| Formula | Symmetry | Method | Result |
|---|---|---|---|
| CaY5As4 | P-3m1 | r²SCAN | ρ_calc 4.60 g/cm^3; cohesive energy per atom 4.82 eV/atom; electronic DOS g(E_F) 0.352 per eV per atom |
| AgPbMgF7 | Pnma | r²SCAN | high-frequency dielectric constant 2.82; frequency of the lowest Γ-point optical mode 21 cm^-1; maximum zone-center phonon frequency with LO-TO splitting 585 cm^-1; 1/ε_∞ − 1/ε_0 0.206 |